{"formula": "Ba4Lu6O13", "sg": "Iba2, No. 45", "xc": "r²SCAN", "remark": "signs depend on the cell's orientation", "piezoelectric strain coefficient (d15) [pC/N]": -2.8, "piezoelectric strain coefficient (d24) [pC/N]": -2.4, "piezoelectric strain coefficient (d31) [pC/N]": 0.1, "piezoelectric strain coefficient (d32) [pC/N]": -3.1, "piezoelectric strain coefficient (d33) [pC/N]": -0.4}
{"formula": "Sr5OS4", "sg": "I4", "xc": "r²SCAN+rVV10 and r²SCAN", "remark": "signs depend on the cell's orientation", "piezoelectric strain coefficient (d14) [pC/N]": -0.3, "piezoelectric strain coefficient (d15) [pC/N]": 0.1, "piezoelectric strain coefficient (d31) [pC/N]": -1.0, "piezoelectric strain coefficient (d33) [pC/N]": 5.4}
{"formula": "NiTi(PO4)2", "sg": "R3, No. 146", "xc": "r²SCAN+U and HSE06", "remark": "signs depend on the cell's orientation", "piezoelectric strain coefficient (d11) [pC/N]": 0.5, "piezoelectric strain coefficient (d14) [pC/N]": -0.1, "piezoelectric strain coefficient (d15) [pC/N]": -2.0, "piezoelectric strain coefficient (d22) [pC/N]": 0.2, "piezoelectric strain coefficient (d31) [pC/N]": 0.1, "piezoelectric strain coefficient (d33) [pC/N]": -1.0}
{"formula": "rhombohedral BiFeO3", "sg": "R3c", "xc": "PBEsol+U", "remark": "signs depend on the cell's orientation", "piezoelectric strain coefficient (d15) [pC/N]": 75.5, "piezoelectric strain coefficient (d22) [pC/N]": 25.4, "piezoelectric strain coefficient (d31) [pC/N]": 3.3, "piezoelectric strain coefficient (d33) [pC/N]": 15.8, "experimental value": "piezoelectric coefficient d33 = 50 pC/N (approximate typical value)"}